DFT results

Task: estimate the DFT-r2SCAN result for In2AlGaAs2Sb2 (Pm) (+1.5% biaxial strain in the (001) plane).
Answer: lattice constant a 6.206 Å, lattice constant b 4.387 Å, lattice constant c 8.598 Å, density 5.105 g/cm³, mean distance to the nearest neighbour 2.593 Å and shortest distance from In to its first shell of neighbours 2.673 Å

Q: What does HISS+SOC give for Ta₂NbCN₂ (No. 6)?
A: The computed band gap is 0.00 eV.

Task: estimate the r2SCAN+SOC result for ScZrGa4 (F-43m).
Answer: volume 17.1 Å³ per atom

Task: estimate the DFT-HSE06 result for Ni₂CuAl₃ (No. 164).
Answer: lowest optical phonon at the zone centre (negative if imaginary) 119.7 cm⁻¹